First-principles data

clean (0001) face of Al2O3 in the alpha phase, surface Al atom (bonded to 3 O, and to C of the adsorbate; 0.4 Å above the adsorbate-free surface's top heavy atom) beside intact adsorbed AlMeCl2, coverage 0.73 per nm² | PBEsol ΔSCF on r2SCAN+rVV10 geometries (remark: its lab check passed, but had no case like this; its calibration, in a metal, may not carry over) | Al 2p3/2 BE (vs. E_vac of the adsorbate-free surface, one-point calibration to experiment): 78.91 eV
clean AlN(10-10), surface Al atom (bonded to 3 N, and to F of the adsorbate; 0.2 Å below the adsorbate-free surface's top heavy atom; one of 2 alike) beside intact adsorbed hexafluoroacetylacetone (enol), coverage 1.08 per nm² | r2SCAN ΔSCF on r2SCAN+rVV10 geometries (remark: its lab check passed, but had no case like this; its calibration, in a metal, may not carry over; at best metastable, as a reacted form is lower) | Al 2p3/2 BE (vs. E_vac of the adsorbate-free surface, one-point calibration to experiment): 78.33 eV
clean Al(111) surface, surface Al atom (bonded to 9 Al, and to O of the adsorbate; 0.1 Å above the adsorbate-free surface's top heavy atom; one of 3 alike) beside reacted N2O (split into N2 (with no bond to the surface) and O (on Al)), coverage 0.91 per nm² | RPBE ΔSCF on r2SCAN+rVV10 geometries (remark: its lab check passed, but had no case like this; other products may be lower) | Al 2p3/2 binding energy (referenced to the Fermi level, calibrated to one measured line): 73.13 eV | Al 2p3/2 relative binding energy (substrate line set to zero): 0.48 eV